Ti2NbSi2 (space group P4/mbm, #127) / SevenNet-l3i5 (machine-learned potential) / elastic constant C44: 92.84 GPa / Poisson's ratio (Hill average): 0.282 / longitudinal speed of sound in a polycrystal: 7.199 km/s / transverse speed of sound in a polycrystal: 3.968 km/s / elastic Debye temperature: 525.8 K
CuAlBr4 (space group I-4, #82) / PET-OMAD-S+D3(BJ) (machine-learned potential) / elastic constant C44: 16.86 GPa / Poisson's ratio (Hill average): 0.260 / longitudinal speed of sound in a polycrystal: 2.715 km/s / transverse speed of sound in a polycrystal: 1.546 km/s / elastic Debye temperature: 173.4 K